Computed values

- AlSb (F-43m), interstitial O, charge -2: r2SCAN distance from O to Sb (the 4th to 6th nearest Sb) 3.41 Å, stretching force constant between O and Sb (the 4th to 6th nearest Sb) 0.9 eV/Å²